PBEsol run on α-In2Se3-type In2Se2Te QL, atomic order Se-In-Se-In-Te (bottom first), the polar form is the one with its fourfold metal below, in the reversed form with its fourfold metal above, on the polar form's lattice (remark: not checked against measurements; the gap closes away from the polar form, so it's sensitive to the k-mesh) finished: energy relative to the polar form = 3.10 meV per 5-atom cell